Simulation summary

When Ca4Si2O7F2 [P21/c] is calculated with r2SCAN meta-GGA, the elastic constant (C11) is 165 GPa, the elastic constant (C12) is 59.9 GPa, the elastic constant (C13) is 61.2 GPa, the elastic constant (C22) is 165 GPa, the elastic constant (C23) is 61.1 GPa and the elastic constant (C33) is 150 GPa.
We ran r2SCAN meta-GGA on YbSnTeO6 [P312] and found that its computed band gap is 0.00 eV.
We ran r2SCAN+U shifted to the HSE06 gap on LiVO(PO4)·2H2O [#64] and found that its onset of direct absorption at 1 per μm is 4.21 eV, its computed onset above band gap is 0.30 eV, its onset of direct absorption at 10 per μm is 6.87 eV, its direct absorption at 589 nm is 0.00 per μm and its efficiency of an ideal solar cell 0.5 μm thick by direct absorption is 0.0 %.
When CaPdTe [#186] is calculated with HSE06 hybrid DFT, the computed band gap is 0.23 eV.
We ran r2SCAN meta-GGA on ScNpMoO6 [P42nm] and found that its magnetisation is 0.40 T.
We ran r2SCAN meta-GGA on LaPd5In2 [#71] and found that its bulk modulus is 110 GPa.
When CaIrO3-type ferric oxide is calculated with r2SCAN+U, the magnetic moment is 0.00 μB/atom. Experimentally, Fe2O3 (γ (spinel structure), Fd-3m) has a saturation moment per atom of 0.472 μB (1.3 to 4.2 K, ballistic magnetisation).
When Tl2NiSnO6 [#5] is calculated with r2SCAN+U, the volume is 12.2 Å³/atom.
We ran r2SCAN+rVV10 on PdSbTe4 [#10] and found that its electrons per atom (filled shells, Pd 4d) is 9.2, its band centre from the Fermi level (filled shells, Pd 4d) is -3.69 eV, its electrons per atom (filled shells, Sb 5s) is 1.8, its band centre from the Fermi level (filled shells, Sb 5s) is -9.40 eV, its electrons per atom (filled shells, Sb 5p) is 2.9 and its electrons per atom (filled shells, Te 5s) is 1.9.
When Cr4AlSiC2 [P-6m2] is calculated with r2SCAN meta-GGA, the electrons per atom (filled shells, Cr 3d) is 5.1, the band centre from the Fermi level (filled shells, Cr 3d) is -2.77 eV, the electrons per atom (filled shells, Al 3p) is 2.2, the band centre from the Fermi level (filled shells, Al 3p) is -3.81 eV, the electrons per atom (filled shells, Si 3p) is 2.7 and the band centre from the Fermi level (filled shells, Si 3p) is -4.50 eV.
We ran r2SCAN meta-GGA on Nb5Ir [#65] and found that its states at Fermi level with spin-orbit coupling is 0.71 per eV per atom and its cohesive energy with spin-orbit coupling is 6.63 eV/atom.
When Rb4MgCdPb2 [C2/m] is calculated with r2SCAN meta-GGA, the distance to the next valence band is 0.26 eV.
When Zr4InC2 [#166] is calculated with r2SCAN meta-GGA, the colour CIELAB (L*) is 73, the colour CIELAB (a*) is 5, the colour CIELAB (b*) is 2 and the colour CIELAB (C*) is 6.
We ran r2SCAN+rVV10 shifted to the HSE06 gap on NaLaUS4 [#74] and found that its refractive index at long wavelengths is 2.21, its electronic permittivity is 4.89, its refractive index at 589 nm is 2.51, its birefringence at long wavelengths is 0.306, its birefringence at 589 nm is 0.668 and its onset of direct absorption at 1 per μm is 2.36 eV.
When Ba3Y2H2O5 [#44] is calculated with r2SCAN meta-GGA, the shear modulus is 33.2 GPa, the Young's modulus is 85.6 GPa, the Poisson ratio is 0.29, the density is 5.01 g/cm³, the hydrostatic bulk modulus is 65.1 GPa and the universal anisotropy index is 0.46.
We ran r2SCAN meta-GGA on GaZrF5 [#15] and found that its field gradient Vzz (Ga) is -3.95 ×10²¹ V/m², its field gradient's asymmetry (Ga) is 0.35, its quadrupole coupling size (Ga) is 16.3 MHz, its highest NQR line (Ga) is 8.33 MHz, its field gradient Vzz (Zr) is 13.9 ×10²¹ V/m² and its field gradient's asymmetry (Zr) is 0.58.
We ran r2SCAN+rVV10 on Cs2LiPa2Se6 [#12] and found that its formation energy is -1.60 eV/atom.
When C16H17NO4S2 [#2] is calculated with r2SCAN+rVV10 shifted to the HSE06 gap, the refractive index at 589 nm (at 54° from b) is 1.73, the refractive index at 589 nm (at 24° from c) is 1.88 and the refractive index at 589 nm (at 27° from a) is 2.19.
When BaSrYWO6 [#2] is calculated with r2SCAN+U shifted to the HSE06 gap, the refractive index at 589 nm (at 44° from a) is 1.94, the refractive index at 589 nm (nearly perpendicular to the ac plane) is 2.35 and the refractive index at 589 nm (at 44° from c) is 2.76.
We ran r2SCAN meta-GGA on K2Be2SnF8 [#166] and found that its electrons per atom (filled shells, F 2p) is 5.7 and its band centre from the valence band top (filled shells, F 2p) is -3.13 eV.
We ran r2SCAN+rVV10 on Sr6PtSb2 [P-62m] and found that its log moment slope with log volume is 0.65 and its hydrostatic bulk modulus is 34.7 GPa.
When TcP3 [#62] is calculated with r2SCAN shifted to the HSE06 gap, the refractive index at 589 nm (along a) is 4.21, the refractive index at 589 nm (along b) is 4.54 and the refractive index at 589 nm (along c) is 4.64.
We ran r2SCAN+U on grattarolaite (Fe3O3(PO4)) [R3m] and found that its mean Bader charge (Fe) is 1.95 e, its mean Bader charge (P) is 3.90 e and its mean Bader charge (O) is -1.39 e.
We ran r2SCAN shifted to the HSE06 gap on RhAsTe [#29] and found that its refractive index at long wavelengths is 4.46, its electronic permittivity is 19.9, its refractive index at 589 nm is 5.82, its birefringence at long wavelengths is 0.071, its birefringence at 589 nm is 0.313 and its onset of direct absorption at 1 per μm is 1.39 eV.
When RuIrSi2 [Cm] is calculated with r2SCAN meta-GGA, the interband ε2 (0.5 eV) is 12, the interband ε2 (0.75 eV) is 11, the interband ε2 (1 eV) is 12, the interband ε2 (1.25 eV) is 13, the interband ε2 (1.5 eV) is 17 and the interband ε2 (2 eV) is 13.
We ran r2SCAN+rVV10 on CsUOBr4 [#12] and found that its magnetic moment is 0.00 μB/atom.
When La6FeIn2 [#139] is calculated with r2SCAN meta-GGA, the states at the Fermi level per eV per atom of its element (La 5d) is 0.64, the states at the Fermi level per eV per atom of its element (La 4f) is 0.084, the states at the Fermi level per eV per atom of its element (Fe 3d) is 0.26, the states at the Fermi level per eV per atom of its element (In 5s) is 0.011 and the states at the Fermi level per eV per atom of its element (In 5p) is 0.75.
When CaGeSi [C2/m] is calculated with r2SCAN meta-GGA, the permittivity at 633 nm (ε1) is 19 and the permittivity at 633 nm (ε2) is 9.0.
We ran r2SCAN meta-GGA on Ca4Mg3Ag [#123] and found that its mean Bader charge (Ca) is 1.23 e, its mean Bader charge (Mg) is -1.11 e and its mean Bader charge (Ag) is -1.62 e.
When LaAgZn [#12] is calculated with r2SCAN meta-GGA, the field gradient Vzz (La) is 6.56 ×10²¹ V/m², the field gradient's asymmetry (La) is 0.38, the quadrupole coupling size (La) is 32.7 MHz, the highest NQR line (La) is 6.90 MHz, the field gradient Vzz (Ag) is 9.67 ×10²¹ V/m² and the field gradient's asymmetry (Ag) is 0.36.
We ran r2SCAN+rVV10 on Ba2Se3S [P1] and found that its electron mass (along b) is 0.089 m_e, its electron mass (at 19° from the normal to the bc plane) is 7.8 m_e and its electron mass (at 3° from the normal to the ab plane) is 13 m_e.
When Zr3Fe2Zn3 [P-62m] is calculated with r2SCAN + SOC, the magnetic anisotropy constant is -0.71 MJ/m³, the magnetic anisotropy energy is -0.30 meV per magnetic atom and the spin magnetisation is 0.27 T.